Ni<sub>6</sub>WV [Pmm2, No. 25]
functional: DFT-r2SCAN
resistivity times mean free path along worst axis: 27.8 ×10⁻¹⁶ Ω m²

Ga<sub>2</sub>RhTi [Cmcm, No. 63]
functional: DFT-r2SCAN
field gradient Vzz (Ti): -2.31 ×10²¹ V/m²
field gradient's asymmetry (Ti): 0.31
quadrupole coupling size (Ti): 13.8 MHz
highest NQR line (Ti): 2.93 MHz
field gradient Vzz (Rh): 4.57 ×10²¹ V/m²
field gradient's asymmetry (Rh): 0.23